First-principles data

Calculations on the reaction Ru(tmm)(CO)3 → Ru(tmm)(CO)2* + CO (Ru(tmm)(CO)3 = tricarbonyl(trimethylenemethane)ruthenium) at a full inhibitor layer of pivalic acid (bound by tBuCOOH + OH* → C5H9O2* + H2O; 2.8 per nm²) on a-SiO2 slab with 4.1 surface OH per nm² (supercell area of 1.45 nm²) with r2SCAN+rVV10 (remark: one patch of a glass that a learned potential made; the slab has a lower form) yield a TS bond length of the reacting Ru–O pair of 2.88 angstrom and a TS bond length of the reacting Ru–C pair of 3.04 angstrom. Calculations on the reaction [C6H15O3Si]* + Ru(dmbd)(CO)3 → [C6H15O3Si]Ru(dmbd)(CO)2* + CO (Ru(dmbd)(CO)3 = tricarbonyl(2,3-dimethylbutadiene)ruthenium) at a full inhibitor layer of trimethoxy(propyl)silane (bound by Si(nPr)(OMe)3 → SiC6H15O3* + ½ H2; 1.9 per nm²) on clean (0001) facet of Ru (supercell area of 1.57 nm²) with r2SCAN+rVV10 yield a TS bond length of the reacting Ru–O pair of 2.97 angstrom and a TS bond length of the reacting Ru–C pair of 3.02 angstrom. Calculations on the reaction RuO4 → RuO3* + O* at a full inhibitor layer of methanethiol (bound by MeSH → CH3S* + ½ H2; 6.1 per nm²) on clean (111) facet of Cu (supercell area of 1.48 nm²) with r2SCAN+rVV10 yield a TS bond length of the reacting Ru–O pair of 2.49 angstrom, a TS bond length of the reacting Ru–Cu pair of 2.81 angstrom and a TS bond length of the reacting O–Cu pair of 2.14 angstrom.